DFT results

* Bi4 Cu3 La3 (I4̄3d), temp. 300 K: r2SCAN+rVV10 κ_L 2.5 W/mK, lattice thermal conductivity κ_pure of isotopically pure material 2.7 W/mK, lattice thermal conductivity at a grain size of 100 nm 1.9 W/mK, lattice contribution to the thermal diffusivity 1.6 mm²/s, constant-volume heat capacity 1.61 MJ/(m³ K), anharmonic linewidth/frequency (heat-capacity-weighted, %) 0.98
* 2H-LiNbS₂ (P6₃/mmc), temp. 600 K: DFT (r2SCAN) κ_L 6.2 W/mK, lattice thermal conductivity κ_pure of isotopically pure material 6.2 W/mK, lattice thermal conductivity at a grain size of 100 nm 5.1 W/mK, lattice contribution to the thermal diffusivity 2.5 mm²/s, constant-volume heat capacity 2.51 MJ/(m³ K), anharmonic linewidth/frequency (heat-capacity-weighted, %) 4.4
* AgScP2O7 (C2), at 600 K: DFT (r2SCAN) κ_L 1.6 W/mK, lattice thermal conductivity κ_pure of isotopically pure material 1.6 W/mK, lattice thermal conductivity at a grain size of 100 nm 1.6 W/mK, lattice contribution to the thermal diffusivity 0.54 mm²/s, constant-volume heat capacity 2.97 MJ/(m³ K), anharmonic linewidth/frequency (heat-capacity-weighted, %) 6.6
* ordered Sn₀.₂₅Ge₀.₇₅S (Pm), temp. 300 K: r2SCAN+rVV10 κ_L 3.6 W/mK, lattice thermal conductivity κ_pure of isotopically pure material 3.8 W/mK, lattice thermal conductivity at a grain size of 100 nm 2.7 W/mK, lattice contribution to the thermal diffusivity 2.0 mm²/s, constant-volume heat capacity 1.77 MJ/(m³ K), anharmonic linewidth/frequency (heat-capacity-weighted, %) 1.5
* Au3SnP7 (P21/m), at 300 K: DFT (r2SCAN) κ_L 1.6 W/mK, lattice thermal conductivity κ_pure of isotopically pure material 1.6 W/mK, lattice thermal conductivity at a grain size of 100 nm 1.0 W/mK, lattice contribution to the thermal diffusivity 0.83 mm²/s, constant-volume heat capacity 1.87 MJ/(m³ K), anharmonic linewidth/frequency (heat-capacity-weighted, %) 2.2
* Na2 O3 Ti1 (C2/c), temp. 600 K: DFT (r2SCAN) lattice thermal conductivity (κ_l) along [100] 4.7 W/mK, lattice contribution to the b-axis thermal conductivity 2.9 W/mK, phonon thermal conductivity parallel to c 5.5 W/mK
* O4 Pt1 Ti1 (I4₁md), temp. 600 K: DFT (r2SCAN) κ_L 6.6 W/mK, lattice thermal conductivity κ_pure of isotopically pure material 6.6 W/mK, lattice thermal conductivity at a grain size of 100 nm 5.0 W/mK, lattice contribution to the thermal diffusivity 1.9 mm²/s, constant-volume heat capacity 3.53 MJ/(m³ K), anharmonic linewidth/frequency (heat-capacity-weighted, %) 3.5
* 21R-silicon carbide, temp. 300 K: DFT (r2SCAN) lattice thermal conductivity (κ_l) along [100] 410 W/mK, lattice contribution to the b-axis thermal conductivity 410 W/mK, phonon thermal conductivity parallel to c 280 W/mK [measured: SiC (6H, P63mc): thermal conductivity 4.9 W/(cm K) (single crystal, in the basal plane, 300 K, n-type, N impurity 1e17 per cm3, longitudinal heat flow), thermal conductivity 273 W/(m K) (single crystal, along c, 300 K, semi-insulating)]
* stibivanite-2O (VSb₂O₅), temp. 300 K: r2SCAN+U κ_L 2.6 W/mK, lattice thermal conductivity κ_pure of isotopically pure material 2.6 W/mK, lattice thermal conductivity at a grain size of 100 nm 2.1 W/mK, lattice contribution to the thermal diffusivity 1.2 mm²/s, constant-volume heat capacity 2.11 MJ/(m³ K), anharmonic linewidth/frequency (heat-capacity-weighted, %) 2.3
* danburite (CaSi₂B₂O₈), temp. 300 K: DFT (r2SCAN) κ_L 7.0 W/mK, lattice thermal conductivity κ_pure of isotopically pure material 7.1 W/mK, lattice thermal conductivity at a grain size of 100 nm 4.7 W/mK, lattice contribution to the thermal diffusivity 3.1 mm²/s, constant-volume heat capacity 2.24 MJ/(m³ K), anharmonic linewidth/frequency (heat-capacity-weighted, %) 1.1
* Co2 O7 Pd2 (Fd3̄m), temp. 300 K: r2SCAN+U (remark: metallic, and in good metals electrons carry most of the heat; the lattice part leaves out scattering by electrons, so may be too high) κ_L 6.9 W/mK, lattice thermal conductivity κ_pure of isotopically pure material 6.9 W/mK, lattice thermal conductivity at a grain size of 100 nm 5.0 W/mK, lattice contribution to the thermal diffusivity 2.2 mm²/s, constant-volume heat capacity 3.08 MJ/(m³ K), anharmonic linewidth/frequency (heat-capacity-weighted, %) 2.6
* ordered Cd₀.₂₅Zn₀.₇₅Se (P4̄3m), temp. 300 K: DFT (r2SCAN) κ_L 8.4 W/mK, lattice thermal conductivity κ_pure of isotopically pure material 8.6 W/mK, lattice thermal conductivity at a grain size of 100 nm 4.1 W/mK, lattice contribution to the thermal diffusivity 5.1 mm²/s, constant-volume heat capacity 1.63 MJ/(m³ K), anharmonic linewidth/frequency (heat-capacity-weighted, %) 1.3
* CrW3S8 (P-6m2), at 300 K: r2SCAN+rVV10 (remark: metallic, and in good metals electrons carry most of the heat; the lattice part leaves out scattering by electrons, so may be too high) lattice thermal conductivity (κ_l) along [100] 160 W/mK, lattice contribution to the b-axis thermal conductivity 160 W/mK, phonon thermal conductivity parallel to c 1.1 W/mK
* Ag1 As3 Cu4 O12 (C2/c), temp. 300 K: DFT (r2SCAN) κ_L 1.7 W/mK, lattice thermal conductivity κ_pure of isotopically pure material 1.7 W/mK, lattice thermal conductivity at a grain size of 100 nm 1.5 W/mK, lattice contribution to the thermal diffusivity 0.66 mm²/s, constant-volume heat capacity 2.58 MJ/(m³ K), anharmonic linewidth/frequency (heat-capacity-weighted, %) 3.8
* Ba1 Bi1 Na1 (P6̄2m), temp. 300 K: r2SCAN+rVV10 κ_L 2.0 W/mK, lattice thermal conductivity κ_pure of isotopically pure material 2.0 W/mK, lattice thermal conductivity at a grain size of 100 nm 1.4 W/mK, lattice contribution to the thermal diffusivity 1.8 mm²/s, constant-volume heat capacity 1.11 MJ/(m³ K), anharmonic linewidth/frequency (heat-capacity-weighted, %) 1.5
* Ca1 O5 Sn2 (P1̄), temp. 600 K: DFT (r2SCAN) lattice thermal conductivity (κ_l) along [100] 2.3 W/mK, lattice contribution to the b-axis thermal conductivity 1.9 W/mK, phonon thermal conductivity parallel to c 1.8 W/mK